First-principles data

According to spin-polarized r²SCAN+rVV10 on geometries relaxed without spin, a ferroelectric Pca2_1 Hf<sub>0.5</sub>Zr<sub>0.5</sub>O<sub>2</sub>(001) film sandwiched between Ti-terminated TiN(111) electrodes under short-circuit conditions (8 cation planes thick, ordered alloy, rock-salt TiN strained to fit the film, single domain, polarization counted from cubic fluorite, with Al in place of all the outermost cations and 1/2 O removed for each outermost cation at its top interface, at the top electrode) (remark: the same calculation in r2SCAN+rVV10 missed its lab check; an interface reacted; includes any change in the interface's bonding) has a change in the electron barrier on polarization switching (pointing away from the electrode minus toward it) of 0.95 eV.